Computed values

F5PdRb2 in P4/mmm, -2.4% biaxial strain in the (100) plane
functional: SevenNet-l3i5 (machine-learned potential)
atomic volume: 20.1 Å³/atom

1T-hafnium diselenide in P-3m1, -0.5% uniaxial strain along [0001]
functional: rev-vdW-DF2
atomic volume: 24.7 Å³/atom

CuPtSn8 in C222
functional: DFT-r2SCAN
atomic volume: 24.0 Å³/atom

MoNi5 in P-62m
functional: HISS
atomic volume: 10.9 Å³/atom

BMo2P in P63/mmc
functional: DFT-HSE06
atomic volume: 12.6 Å³/atom

S2Sc in C2/m
functional: DFT-PBEsol
atomic volume: 18.9 Å³/atom

BaSbAs in Amm2, at 1.5 GPa
functional: DFT-r2SCAN
atomic volume: 31.6 Å³/atom

LaNO2Sc2 in P-3m1
functional: mBEEF
atomic volume: 13.0 Å³/atom